Au5Pd3Sn8 (No. 164), -0.75% biaxial strain in the (0001) plane | PET-MAD-S 1.6 (machine-learned potential) | strain-induced change in total energy: 1.103 meV/atom | mean in-plane stress σ∥ (positive = tensile): -1.060 GPa
Pb3Sn3STe5 (Pmmm), +1.5% uniaxial strain along [001] | r2SCAN+rVV10 | strain-induced change in total energy: 1.198 meV/atom | applied uniaxial stress (σ > 0 for tension): 0.808 GPa
InGaTe2 (I222), +2% biaxial strain in the (010) plane | GGA-PBEsol | strain-induced change in total energy: 3.812 meV/atom | mean in-plane stress σ∥ (positive = tensile): 1.028 GPa
Hf3VAlSi3 (No. 6), +2.4% uniaxial strain along [010] | PET-OMat-S (machine-learned potential) | strain-induced change in total energy: 5.167 meV/atom | applied uniaxial stress (σ > 0 for tension): 4.076 GPa
lithium hydride (No. 225), -2% biaxial strain in the (001) plane | rev-vdW-DF2 | strain-induced change in total energy: 2.420 meV/atom | mean in-plane stress σ∥ (positive = tensile): -2.044 GPa
WMoSTe3 (No. 44), -1% biaxial strain in the (010) plane | rev-vdW-DF2 | strain-induced change in total energy: 2.787 meV/atom | mean in-plane stress σ∥ (positive = tensile): -1.751 GPa
TaPbSe2 (P-6m2), -3% uniaxial strain along [11-20], other dimensions held | SevenNet-l3i5 (machine-learned potential) | strain-induced change in total energy: 6.919 meV/atom | applied uniaxial stress (σ > 0 for tension): -3.591 GPa
LaSb5O12 (No. 166), +2.4% biaxial strain in the (0001) plane, other dimensions held | GGA-PBEsol | strain-induced change in total energy: 12.49 meV/atom | mean in-plane stress σ∥ (positive = tensile): 5.689 GPa
Ni3Ag3Sn2 (No. 25), +0.5% biaxial strain in the (010) plane | SevenNet-0 (machine-learned potential) | strain-induced change in total energy: 0.217 meV/atom | mean in-plane stress σ∥ (positive = tensile): 0.443 GPa
Tl2Ga2Se3Te (No. 156), -1.2% uniaxial strain along [11-20] | PET-MAD-S 1.6+D3(BJ) (machine-learned potential) | strain-induced change in total energy: 0.708 meV/atom | applied uniaxial stress (σ > 0 for tension): -0.667 GPa
BN (P-6m2), +0.8% biaxial strain in the (0001) plane | GFN1-xTB (tight binding) | strain-induced change in total energy: 3.887 meV/atom | mean in-plane stress σ∥ (positive = tensile): 8.245 GPa
Pb6SeTe5 (No. 164), +1% uniaxial strain along [11-20] | GGA-PBEsol | strain-induced change in total energy: 0.500 meV/atom | applied uniaxial stress (σ > 0 for tension): 0.494 GPa